{"compound": "surface reaction cyclo[C(CH2CH3)CH(O)CHCHCHCH](ads) → cyclo[C(CH2CH2)CH(O)CHCHCHCH](ads) + H(ads) on Ru(10-11)", "method": "harmonic transition-state theory on optB88-vdW//rev-vdW-DF2", "remark": "the same calculation in rev-vdW-DF2 missed its lab check on barriers", "decadic logarithm of the forward rate coefficient in s⁻¹ at 200 °C": 6.6, "decadic logarithm of the forward rate coefficient in s⁻¹ at 300 °C": 7.6, "decadic logarithm of the forward rate coefficient in s⁻¹ at 400 °C": 8.2, "log10(k_rev/s⁻¹) at 300 °C, per site at unit coverages": 5.4}